Calculated properties

When a neutral Sc vacancy (16-fold site) in Sc3Cu2Al7 in C2/m (36-atom cell, from the pure elements) is calculated with r2SCAN-L (remark: doubtful: it includes the strain energy of another functional's geometry), the formation enthalpy is 2.79 eV.

When a neutral O vacancy (site 3 of 3) in MgNb2O6 in P21/c (36-atom cell, from the pure elements) is calculated with HSE (remark: doubtful: it includes the strain energy of another functional's geometry), the formation enthalpy is 6.74 eV.

We ran r2SCAN+D3(BJ)-ATM on a neutral Li vacancy in LiRuBi2O6 in P21/c (40-atom cell, from the pure elements) (remark: not the ground state) and found that its formation enthalpy is 3.95 eV.

We ran GGA-PBEsol on a neutral yttrium-site vacancy (VY) in Ag$_6$CaY$_2$ in P6/mmm (27-atom cell, μ$_i$ = μ$_i$(pure element)) and found that its formation enthalpy is 2.58 eV.

We ran AM05 on a neutral yttrium-on-palladium antisite defect (YPd) in AlPd$_2$Y in P6$_3$/mmc (32-atom cell, μ$_i$ = μ$_i$(pure element)) (remark: doubtful: it includes the strain energy of another functional's geometry) and found that its formation enthalpy is 2.44 eV.

We ran LAK on a neutral nitrogen monovacancy (V_N) (next to 3 Nb and 3 W) in WNbTiN3 in #156 (24-atom simulation cell, with respect to the elemental phases) (remark: doubtful: it includes the strain energy of another functional's geometry) and found that its formation enthalpy is 3.57 eV.

We ran r²SCAN on a neutral antimony-site vacancy (VSb) (site 1 of 4) in Al$_2$In$_5$Sb$_7$ in Imm2 (28-atom cell, μ$_i$ = μ$_i$(pure element)) and found that its formation enthalpy is 2.88 eV.

We ran r²SCAN on a neutral titanium-site vacancy (VTi) (site 3 of 3) in RbSe$_8$Ti$_5$ in C2/m (28-atom cell, μ$_i$ = μ$_i$(pure element)) and found that its formation enthalpy is 2.35 eV.

We ran HSE on a neutral Ga vacancy in Ti3GaC in Pm-3m (40-atom cell, from the pure elements) (remark: doubtful: it includes the strain energy of another functional's geometry) and found that its formation enthalpy is 4.05 eV.

We ran DFT-LDA on a neutral lead interstitial (Pb$_\text{i}$) in Pb$_7$S$_3$Se$_4$ in Cm (42-atom cell, μ$_i$ = μ$_i$(pure element)) (remark: doubtful: it includes the strain energy of another functional's geometry) and found that its formation enthalpy is 1.64 eV.

We ran r2SCAN+rVV10+SOC on a neutral platinum-on-magnesium antisite defect (PtMg) in MgPdPtTi in F$\bar{4}$3m (32-atom cell, μ$_i$ = μ$_i$(pure element)) (remark: doubtful: it includes the strain energy of another functional's geometry) and found that its formation enthalpy is 0.37 eV.

When a neutral Si-on-Ge antisite in GeSi5 in C2 (48-atom cell, Ge-rich) is calculated with r²SCAN, the formation enthalpy is -0.03 eV.